Within DFT-r2SCAN, Fe5Ni4 (105) (I4/mmm, tetragonal) is found to have a work function φ of 4.50 eV.